SevenNet-0 (machine-learned potential) run on NaLaHf2O6 in P4/mmm finished: lowest optical-branch frequency at the BZ center (negative for an imaginary mode) = -64.96 cm^-1
DFT-PBE run on B1 N1 in F-43m, (001) biaxial strain, ε = -0.8% finished: lowest optical-branch frequency at the BZ center (negative for an imaginary mode) = 1038 cm^-1, average high-frequency dielectric constant = 4.594 [experimental value: unstrained B1 N1 (zincblende, F-43m): electronic permittivity 4.5]
DFT (LDA) run on Ge1 Sb4 Se4 in P-3m1 finished: lowest optical-branch frequency at the BZ center (negative for an imaginary mode) = 28.21 cm^-1
DFT (r2SCAN) run on Bi1 Cs2 F6 Rb1 in Fm-3m finished: lowest optical-branch frequency at the BZ center (negative for an imaginary mode) = -79.69 cm^-1
DFT-PBE run on layered hexagonal ScN finished: lowest optical-branch frequency at the BZ center (negative for an imaginary mode) = 225.4 cm^-1
MACE-MPA-0 (machine-learned potential) run on Hf2SnGeO8 in Immm, at 2.5 GPa finished: lowest optical-branch frequency at the BZ center (negative for an imaginary mode) = 61.27 cm^-1
DFT-PBEsol run on GaAlNAs in P3m1 (remark: doubtful: differences from other cells or methods may come from unequal k-meshes, smearings or other settings) finished: lowest optical-branch frequency at the BZ center (negative for an imaginary mode) = 92.81 cm^-1
PET-MAD-S 1.6+D3(BJ) (machine-learned potential) run on Bi1 Sb1 Se2 Te1 in R3m finished: lowest optical-branch frequency at the BZ center (negative for an imaginary mode) = 40.89 cm^-1
DFT (LDA) run on MgCdPI in P3m1, +1% biaxial strain in the (0001) plane, other dimensions held finished: lowest optical-branch frequency at the BZ center (negative for an imaginary mode) = 31.75 cm^-1
DFT-PBEsol run on chalcopyrite ZnGeP2 in I-42d, +1.5% [001] uniaxial strain finished: lowest optical-branch frequency at the BZ center (negative for an imaginary mode) = 93.45 cm^-1, average high-frequency dielectric constant = 12.32, long-wavelength index of refraction (isotropic average) = 3.510 [experimental value: unstrained ZnGeP2 (chalcopyrite, I-42d): electronic permittivity 10.07, refractive index 3.09]
PET-OMat-S (machine-learned potential) run on Ag1 Al6 Co3 Ni2 in P-3m1 finished: lowest optical-branch frequency at the BZ center (negative for an imaginary mode) = 76.42 cm^-1
MACE-MPA-0 (machine-learned potential) run on P3 Sc2 Tl1 in P-6m2 finished: lowest optical-branch frequency at the BZ center (negative for an imaginary mode) = 58.21 cm^-1
MACE-MPA-0 (machine-learned potential) run on Ba2 O6 Sc1 Ta1 in Amm2 finished: lowest optical-branch frequency at the BZ center (negative for an imaginary mode) = 84.51 cm^-1
DFT (LDA) run on half-Heusler ScNiSb in F-43m finished: lowest optical-branch frequency at the BZ center (negative for an imaginary mode) = 211.8 cm^-1
MACE-MPA-0 (machine-learned potential) run on Nb1 S2, two-dimensional crystal finished: lowest optical-branch frequency at the BZ center (negative for an imaginary mode) = 182.5 cm^-1
PET-MAD-S 1.6 (machine-learned potential) run on N7 Sc5 Y2 in R-3m finished: lowest optical-branch frequency at the BZ center (negative for an imaginary mode) = 87.73 cm^-1
PET-OMat-S (machine-learned potential) run on C1 In1 Ti1 Zr1 in P-6m2 finished: lowest optical-branch frequency at the BZ center (negative for an imaginary mode) = 59.81 cm^-1
DFT-PBEsol run on Al2 Ni1 in P-3m1, (0001) biaxial strain, ε_∥ = +1.5%, ε_⊥ = 0 finished: lowest optical-branch frequency at the BZ center (negative for an imaginary mode) = 166.3 cm^-1
MACE-MPA-0+D3(BJ) (machine-learned potential) run on In2 Lu1 O6 Y1 in I-42m finished: lowest optical-branch frequency at the BZ center (negative for an imaginary mode) = -273.8 cm^-1
DFT (r2SCAN) run on N8 Pb1 Si5 in R-3m, (0001) biaxial strain, ε = +1.5% finished: lowest optical-branch frequency at the BZ center (negative for an imaginary mode) = 125.1 cm^-1, average high-frequency dielectric constant = 5.851
PET-MAD-S 1.6 (machine-learned potential) run on Nb2WMo in Cmm2 finished: lowest optical-branch frequency at the BZ center (negative for an imaginary mode) = 82.54 cm^-1
rev-vdW-DF2 run on theophrastite (H2NiO2) finished: lowest optical-branch frequency at the BZ center (negative for an imaginary mode) = 314.2 cm^-1
GFN1-xTB (tight binding) run on rutile (TiO2), [110]–[001] shear strain: +5.4% finished: lowest optical-branch frequency at the BZ center (negative for an imaginary mode) = -194.0 cm^-1
DFT-PBE run on Cs1 F2 Na1 in R-3m finished: lowest optical-branch frequency at the BZ center (negative for an imaginary mode) = 70.55 cm^-1, average high-frequency dielectric constant = 2.236, long-wavelength index of refraction (isotropic average) = 1.495, double refraction (n_e − n_o) = -0.027
PET-OMat-S (machine-learned potential) run on Y2Sc2BN5 in R3m finished: lowest optical-branch frequency at the BZ center (negative for an imaginary mode) = -518.0 cm^-1
PET-MAD-S 1.6+D3(BJ) (machine-learned potential) run on γ-InSe, (0001) biaxial strain, ε = +0.5% finished: lowest optical-branch frequency at the BZ center (negative for an imaginary mode) = 36.44 cm^-1
MACE-MPA-0 (machine-learned potential) run on I2 Mg1, two-dimensional crystal, uniaxially strained in-plane by -1.6%, normal to a shortest lattice vector finished: lowest optical-branch frequency at the BZ center (negative for an imaginary mode) = 58.77 cm^-1
SevenNet-l3i5 (machine-learned potential) run on Ca1 Lu1 Na3 Se4 in P-43m finished: lowest optical-branch frequency at the BZ center (negative for an imaginary mode) = 34.48 cm^-1
DFT (LDA) run on Al4 S1 Se2 Te1, two-dimensional crystal, both in-plane lattice constants changed by +3% finished: lowest optical-branch frequency at the BZ center (negative for an imaginary mode) = 55.48 cm^-1
SevenNet-0 (machine-learned potential) run on Ca2 O6 Sn1 Zr1 in I4/m finished: lowest optical-branch frequency at the BZ center (negative for an imaginary mode) = -170.0 cm^-1
PET-OMAD-S (machine-learned potential) run on Si3 Ta1 W2 in Cm finished: lowest optical-branch frequency at the BZ center (negative for an imaginary mode) = 124.7 cm^-1
MACE-MPA-0 (machine-learned potential) run on Ag1 Ce2 Co1 In1 in Pmc21 finished: lowest optical-branch frequency at the BZ center (negative for an imaginary mode) = 43.94 cm^-1